revPBE+D3(BJ) gives a neutral aluminum interstitial in rhombohedral GaAlO3 [R-3] (40-atom cell) a net spin magnetic moment per cell of 1 Bohr magnetons and a largest on-site spin moment of 0.457 Bohr magnetons.

PBE+D3(BJ) gives P substituting for Te (site 2 of 3) in BiTe [P-3m1] (1 in 18) (remark: doubtful) a net spin magnetic moment per cell of 0.353 Bohr magnetons and a largest on-site spin moment of 0.022 Bohr magnetons.

DFT-LDA predicts that Sb substituting for S (site 1 of 4) in InGa3S4 [P3m1] (1 in 16) (remark: doubtful: the moment doesn't fit the electron count, so bands are partly filled on this k-mesh) has a net spin magnetic moment per cell of 0.556 Bohr magnetons and a largest on-site spin moment of 0.140 Bohr magnetons.

DFT (PBEsol) gives an iron-on-zinc substitution in hexagonal zinc sulphide (25% Fe) a net spin magnetic moment per cell of 3.931 Bohr magnetons and a largest on-site spin moment of 3.479 Bohr magnetons.

PBE+D3(BJ) gives a neutral aluminum monovacancy in a sheet of aluminum nitride (AlN) (32-atom cell) a net spin magnetic moment per cell of 3 Bohr magnetons and a largest on-site spin moment of 0.942 Bohr magnetons.

r2SCAN meta-GGA gives a neutral aluminum monovacancy (site 2 of 3) in monoclinic Zn2GaAl3O8 [Cm] (28-atom cell) a net spin magnetic moment per cell of 2.999 Bohr magnetons and a largest on-site spin moment of 0.313 Bohr magnetons.

DFT (PBE) gives Mn substituting for Zn (site 1 of 2) in CdZnS2 [P3m1] (1 in 8) a net spin magnetic moment per cell of 5 Bohr magnetons and a largest on-site spin moment of 4.639 Bohr magnetons.

revPBE+D3(BJ) gives a neutral silicon monovacancy in orthorhombic disilicon dinitride oxide (Si2N2O) [Cmc21] (30-atom cell) a net spin magnetic moment per cell of 4 Bohr magnetons and a largest on-site spin moment of 0.953 Bohr magnetons.

DFT-LDA predicts that a scandium-on-zirconium substitution in trigonal calcium zirconium oxide (CaZrO3) [P3m1] (under +2% of biaxial strain in the (0001) plane (on the ordered crystal's own axes), 1 in 6) has a net spin magnetic moment per cell of 0.999 Bohr magnetons and a largest on-site spin moment of 0.090 Bohr magnetons.

r2SCAN+rVV10 predicts that a bismuth-on-germanium substitution in scheelite-type hafnium germanate (1 in 4) has a net spin magnetic moment per cell of 1 Bohr magnetons and a largest on-site spin moment of 0.163 Bohr magnetons.

WC predicts that a neutral yttrium monovacancy in rhombohedral YInN2 [R-3m] (28-atom cell) has a net spin magnetic moment per cell of 3 Bohr magnetons and a largest on-site spin moment of 0.280 Bohr magnetons.

r2SCAN meta-GGA gives N substituting for O (5-fold site) in Na3SbO4 [P2/c] (12.5% N) a net spin magnetic moment per cell of 1 Bohr magnetons.